r2SCAN+rVV10 run on Sn0.857Cr0.143Se2 in No. 164, random alloy finished: mixing energy = 16.7 meV/atom, interaction parameter = 0.408 eV per shared site, net spin moment = 0.13 μB/atom, density = 5.89 g/cm³, volume above Vegard's law = -1.2 %
r²SCAN run on Ca0.65Sr0.35MoO4 in I41/a, random alloy finished: mixing energy = 5.4 meV/atom, interaction parameter = 0.143 eV per shared site, density = 4.43 g/cm³, volume above Vegard's law = 0.1 %